DFT-r2SCAN gives an O atom (bonded to 1 In, 1 Ga and 2 Zn; 3.47 Å from the defect) at an O vacancy holding one H (charge -1; as H on metal; the missing O was bonded to 4 Zn; nearest metals Zn at 1.5 Å, Zn at 1.7 Å, In at 2.1 Å, Zn at 2.7 Å and Zn at 3.3 Å) in amorphous In-Ga-Zn-O (In:Ga:Zn = 1:1:4) (remark: such values missed their lab check; a learned potential made the glass; it may ionize in a larger cell; metals trap two of the electrons, and in HSE06 such forms are almost never as stable as charge +1) a nuclear quadrupole coupling constant C_Q of ¹⁷O of 2.48 MHz and an EFG tensor asymmetry of 0.27.

rev-vdW-DF2 gives the reaction Ru(dmbd)(CO)3* + O* → Ru(CO)3* + CH3C(CH2)C(CH2)(CH3)O* on Ru(10-11) (dmbd: 2,3-dimethylbutadiene) (remark: a much lower path may exist) a Ru-C separation at the saddle point for the dissociating bond of 3.57 Å, a length of the forming C-O bond in the transition state of 1.79 Å, an imaginary frequency of the transition state (magnitude, rigid slab) of 287 1/cm, a net QTAIM charge on the adsorbate in the transition state of -1.88 e and a zero-point energy correction to the forward activation energy of -0.01 eV.

DFT-r2SCAN gives an O atom (bonded to 2 In and 1 Zn; 2.64 Å from the defect) at interstitial H (charge -1; as H on metal; nearest metals In at 1.9 Å, In at 2.1 Å, In at 2.8 Å, In at 2.8 Å and Zn at 2.9 Å) in low-density non-crystalline InGaZnO₄ (mass density 4.75 g/cm³) (remark: such values missed their lab check; a learned potential made the glass; the structure isn't a minimum in HSE06; usually not the lowest form at this charge) a nuclear quadrupole coupling constant C_Q of ¹⁷O of 4.77 MHz and an EFG tensor asymmetry of 0.20.

r2SCAN+rVV10 predicts that a free-standing (100) film of 8 cation layers cut from tetragonal (P42/nmc) HfO2 (indexed on a 3.6 × 3.6 × 5.2 Å cell, 1×2 cell, bare) (remark: not checked against measurements; it may have no barrier to the lower form; only metastable) has an average cation Bader charge in cation layer 7 (counted from the surface with the higher vacuum level) of 2.64 e and an average cation Bader charge in cation layer 8 (counted from the surface with the higher vacuum level) of 2.60 e.

rev-vdW-DF2 gives the reaction CCHCHCHCC* → CCHCHCHC* + C* on Rh(111) (remark: this method missed its lab check) an E_a from the adsorbed reactant of 0.83 eV.

PBEsol ΔSCF on r2SCAN+rVV10 geometries gives a C atom (in C6H21HfN3O4Ta; bonded to 3 H and N; one of 6 alike) of the adsorbed product of the step Ta-O-H* + Hf(NMe2)4 → Ta-O-Hf(NMe2)3* + HNMe2 (earlier: TaCl5 binds at O-H and loses Cl as HCl, then H2O replaces the grafted group's Cl with OH, releasing HCl (four times)) on (101) surface of α-cristobalite SiO₂ with a single-silanol density of 4.9 nm⁻² (coverage 0.61 × 10¹⁴ cm⁻²) (remark: its lab check passed, but had no case like this; the product may have lower forms) a C 1s core-level binding energy (CLBE, from the surface's pre-adsorption vacuum level, aligned to one measured peak) of 290.52 eV.

RPBE at r2SCAN's lattice gives Ga on In's site next to interstitial O in bixbyite In2O3 (space group Ia-3) (charge 0, C1 symmetry, local vibrational mode: the only one, mainly a stretch of O-O) (remark: its lab check passed, but had no case like this) a harmonic vibrational wavenumber of 880 1/cm.

DFT-HSE06 predicts that a regular As-As bond with added F near the interface of Al2O3 on As-terminated In0.5Ga0.5As(001) (1.2 Å into the In₀.₅Ga₀.₅As from its upper (001) interface with Al₂O₃, arsenic-terminated (interface 1)) (remark: one site in one model; the passivant doesn't stay bonded at the defect; includes a wider rearrangement of the stack; not checked against measurements) has a ΔE_rxn for passivation at E_F = (E_C + E_V)/2 of In₀.₅Ga₀.₅As (molecular F₂ reservoir, negative = exothermic) of -4.34 eV and a passivation reaction energy (negative if exothermic) from HF, releasing 1/2 H2 (Fermi level at mid-gap of In0.5Ga0.5As) of -1.43 eV.